First-principles data

[DFT-r2SCAN] Ta6PdTe [No. 11]: ΔEf = -0.12 eV per atom